When SiN(C(CH$_3$)(NCH$_3$))(CH$_3$) adsorbed on the Cu(111) surface is calculated with rev-vdW-DF2, the shortest bond from adsorbate N to surface Cu is 2.08 Å, the shortest bond from adsorbate Si to surface Cu is 2.21 Å, the longest C-N bond length within the adsorbate is 1.46 Å, the C-C bond length within the adsorbate is 1.51 Å and the N-Si bond length within the adsorbate is 1.77 Å.